- splitting of surface-bound HI into hydrogen and iodine adatoms on the (0001) face of ruthenium already carrying 2.9 CH2CHCH2 per square nanometer, lateral cell area: 1.02 nm²: rev-vdW-DF2 r(I···H) of the scissile bond in the transition structure 1.84 Å, magnitude of the TS imaginary frequency with the slab atoms held fixed 574 cm-1, Q_ads^TS (Bader, net) -0.07 e, ΔE_ZPE‡ for the forward reaction -0.03 eV
- the reaction CH3CH2I* → C2H5* + I* on Mo(110) precovered with 5.3 I per nm², 1.12 nm² cell: RPBE//rev-vdW-DF2 (remark: the layer rearranges into a higher form than its reference, and a lower one may exist) reverse activation barrier from the separately adsorbed products 1.26 eV
- amorphous InGaO_x (In/Ga = 2/1), O atom (bonded to 3 In and 1 Ga at 1.89 to 2.28 Å), quenched, defect-free, sample ID 8: HSE06 on r²SCAN geometries (remark: such values missed their lab check; a learned potential made the glass) nuclear quadrupole coupling constant C_Q of ¹⁷O 2.86 MHz
- amorphous In-Ga-Zn oxide (In:Ga:Zn = 2:1:2), O atom (bonded to 2 In, 1 Ga and 1 Zn at 1.90 to 2.19 Å), defect-free, quenched sample 6: r2SCAN (remark: such values missed their lab check; a learned potential made the glass) nuclear quadrupole coupling constant C_Q of ¹⁷O -1.24 MHz, EFG tensor asymmetry 0.85
- unsupported 5-cation-layer Hf0.5Zr0.5O2 (111) slab cleaved from the monoclinic P21/c phase, Hf and Zr on alternating planes, each surface covered with 3 HCl per 49 Å² cell: PBEsol on r²SCAN+rVV10 geometries (remark: not checked against measurements; sensitive to the arrangement of H) absolute value of the vacuum-level discontinuity across the film 0.01 eV
- Si dangling bond (backed by two N and one O) with added O near the interface of Si4O5N2 on Si(001), z = 4.1 Å into amorphous Si4O5N2, with z = 0 at interface 1: HSE06 (remark: one site in one model; a lower structure may be missing; the passivant also bonds to other atoms; its rebonding leaves an atom further out short of a bond; this method missed its lab check) +1/0 trap level above the silicon valence band edge 0.22 eV, 0/-1 trap level above the silicon valence band edge 0.98 eV
- an O vacancy with added F near the interface of amorphous Al2O3 on amorphous SiO2, 0.5 Å into the amorphous Al2O3 from interface 2: HSE06 (remark: one site in one model; includes a wider rearrangement of the stack; a lower structure may be missing; not checked against measurements) energy gain on capture of a free F atom (positive if bound), Fermi level at the a-Al2O3 valence band maximum 3.33 eV, binding energy Eb referenced to an isolated F atom, positive for a bound state, for the Fermi level at the middle of the amorphous Al2O3 band gap 6.05 eV
- fluorinated m-HfO2(001) with 7.6 bridging F/nm², surface Hf atom (bonded to 4 O and 2 F, and to Cl of the adsorbate; 1.0 Å below the adsorbate-free surface's top heavy atom) beside intact adsorbed BCl3, adsorbed at a surface density of 0.95 × 10¹⁴ per cm²: r²SCAN ΔSCF on r²SCAN+rVV10 geometries (remark: its lab check passed, but had no case like this; one of several forms of this termination; the surface is metastable, as it has a lower form; partly dissociated, with a bond stretched by over 18%; its calibration, in a metal, may not carry over; less sure for a transition metal in a compound) BE(Hf 4f7/2) relative to E_vac of the surface prior to adsorption (single-line experimental calibration) 23.07 eV
- amorphous InZnO_x (In/Zn = 1/2), Zn atom (with a share of the trapped electrons; neighbours O at 2.01, 2.03 and 2.06 Å; nearest metal Zn at 2.40 Å; 1.91 Å from the defect) at an O vacancy holding one H (charge -1; as H on metal; the missing O was bonded to 1 In and 3 Zn; nearest metals Zn at 1.9 Å, Zn at 2.1 Å, In at 2.3 Å, Zn at 2.4 Å and Zn at 2.8 Å): r2SCAN (remark: such values missed their lab check; a learned potential made the glass; it may ionize in a larger cell; metals trap two of the electrons, and in HSE06 such forms are almost never as stable as charge +1) ⁶⁷Zn NMR quadrupolar coupling parameter C_Q 15.2 MHz, EFG tensor asymmetry 0.78
- amorphous SiO2 with 4.1 OH per nm², etch step (*O)Si(OH)3 + H2O(g) + NH3(g) → *OH + NH3(g) + Si(OH)4(g) (H2O breaking the last Si-O back bond, with NH3 as the proton's relay; once the site has reacted with 2 H2O), at the Si that starts bonded to O at 1.60, O at 1.61, O at 1.63 and O at 1.64 Å, whose 1.63 Å bond breaks, 1.45 nm² cell: HSE06-D3(BJ)//r²SCAN+rVV10 with a ωB97M-V cluster correction (remark: not checked against measurements; one patch of a glass that a learned potential made; one site of one small amorphous model; the reference surface relaxed to a lower form; the surface is metastable, as it has a lower form) energy change on co-adsorbing the two unreacted molecules (negative means bound) -1.37 eV, ΣE(isolated products) − ΣE(isolated reactants) 0.93 eV, reaction energy before product desorption (relative to isolated reactants) -1.09 eV, ΔE for desorbing both volatile reaction products 2.01 eV
- hydrogenated amorphous carbon (a-C:H, 36 at.% H, C96H54 cell), reaction C-C + HBr → C-Br + H-C of one molecule with one C-C bond, for a typical C–C bond of 1.58 Å, with 2 H and 2 C neighbors on the attacked atom and 1 H and 3 C on the leaving atom, whose other bonds make angles of 101°, 106° and 113° with this bond: rev-vdW-DF2 on r²SCAN+rVV10 geometries (remark: barely checked against measurements; the glass is a bond-switching model; probably about 0.2 eV too low, to judge by coupled cluster on molecules; the highest of 2 saddles) TS energy (relative to the isolated molecule and bare glass) 2.41 eV, activation energy Ea from the lowest-energy pre-reaction state at the bond 1.59 eV
- A-La2O3, F_O-N_O associate, 0 charge state, at the O site coordinated by 6 La (2.73 Å) and the one coordinated by 4 La (2.37–2.45 Å): r2SCAN (remark: such values missed their lab check) mean initial-state O 1s binding energy shift of 2 atoms at 3.6 Å from the defect centre, relative to the pristine crystal 0.01 eV, mean initial-state O 1s binding energy shift of 2 atoms at 3.7 Å from the defect centre, relative to the pristine crystal 0.06 eV, initial-state O 1s core-level binding-energy shift relative to the perfect crystal (single atom 4.6 Å from the defect center, lower value of the 2 inequivalent sites at that distance) -0.03 eV, initial-state O 1s core-level binding energy shift relative to the pristine crystal for an atom 4.6 Å from the defect center (higher value of 2 inequivalent site types at that distance) 0.03 eV, initial-state O 1s core-level binding energy shift relative to the pristine crystal for an atom 4.8 Å from the defect center 0.09 eV, initial-state O 1s core-level binding energy shift relative to the pristine crystal for an atom 6.1 Å from the defect center 0.08 eV
- thermal ALD of CuAl2 on Al/Cu-terminated θ-CuAl2(101) from Cu(dmap)2, then AlH(CH3)2, doses: 10 Pa for 2 s then 100 Pa for 10 s, with 5 s purges, dmap: 1-dimethylamino-2-propoxide: a mean-field microkinetic model on r²SCAN+rVV10//rev-vdW-DF2 (worse than guessing on published processes) (remark: this model missed its lab check; the precursor already loosens a ligand as it lands; the model has no sink for the precursor's carbon, so any that stays limits growth; saturation is unsure, as dense layers rebuild the surface; the cycles deposit an excess of the co-reactant's metal, off the film's composition, with solid Al2O3 favoured; the co-reactant alone keeps depositing its own metal) net areal density of Al atoms added per cycle at 400 °C 64000 atoms/nm², net areal density of Cu atoms added per cycle at 400 °C 0.28 atoms/nm²
- V_N near the interface of coherently strained Al0.5Ga0.5N on GaN(0001), in Al0.5Ga0.5N, 4.1 Å from interface 2 (GaN (000-1), N face, against Al0.5Ga0.5N), 2 Al + 2 Ga first neighbours: TASK (remark: one site in one model; the same calculation in HSE06 missed its lab check) Fermi level position above the GaN VBM where the stable charge state changes between +1 and 0 2.69 eV, Fermi level position above the GaN VBM where the stable charge state changes between 0 and -1 3.00 eV
- 4H-SiC, S_Si defect, 4H polytype, charge +2, C3v symmetry, local vibrational mode: the highest of 3, mostly of atoms other than the defect's S, in a phonon gap: RPBE at r²SCAN's lattice (remark: its lab check passed, but had no case like this) harmonic frequency 695 cm-1
- gaseous Fe(OH)(Me-amd), name: (N,N'-dimethylacetamidinato)(hydroxo)iron: binary-encounter-Bethe (BEB) theory on G0W0 levels//ωB97X-D3(BJ) (remark: not checked against measurements) electron-impact total ionization cross section (TICS) at 8 eV 0.00953 Å², electron-impact total ionization cross section (TICS) at 10 eV 0.449 Å², electron-impact total ionization cross section (TICS) at 12 eV 1.31 Å², electron-impact total ionization cross section (TICS) at 15 eV 3.21 Å², electron-impact total ionization cross section (TICS) at 20 eV 7.55 Å², electron-impact total ionization cross section (TICS) at 30 eV 14.0 Å²